First-principles data

With HSE06, we obtain for Fe3O2(O2)3 (space group R-3m, No. 166) a calculated minimum direct energy gap of 0.08 eV, a density of 4.13 g/cc and an energy above the convex hull of competing phases of 361 meV per atom.